N on the O site (N_O) in bixbyite indium oxide (charge 0, 1 unpaired e⁻, defect conc. 1E20/cm³, temp. 300 K, BTE-RTA) was studied in HSE06 (partly with r²SCAN force constants) + T-matrix and Boltzmann transport (remark: the same calculation in r2SCAN missed its lab check; leaves out scattering by the defect's spin or reorientation), where its phonon frequency at 50% cumulative lattice thermal conductivity equals 1.5 THz and its phonon mean free path at 50% cumulative thermal conductivity equals 120 nm.

Within HSE06 ΔSCF on r²SCAN+rVV10 geometries, an O atom (in O4Ru; bonded to Ru; accepting an H bond from O; one of 2 alike) of reacted RuO4 (turned into CH3O4Ru (with CH3 from the slab, on Si)) on α-cristobalite SiO2(101) with 2.4 OSiMe3 and 2.4 OH per nm² (coverage 0.61 per nm²) (remark: its lab check passed, but had no case like this; one of several forms of this termination; other products may be lower; less sure, as electrons probably drifted into a level that the hole pulls down) is found to have an O 1s binding energy (referenced to the vacuum level of the adsorbate-free surface, calibrated to one measured line) of 536.99 eV and an O 1s relative binding energy (substrate line set to zero) of -0.24 eV.